DFT results

At the PBE level, La4ScIn3O12 (space group P-1) (remark: doubtful: it includes the strain energy of another functional's geometry) shows an energy of mixing ΔE_mix (reference states: LaInO3 and LaScO3, both in space group Pnma) of 0.811 meV atom⁻¹.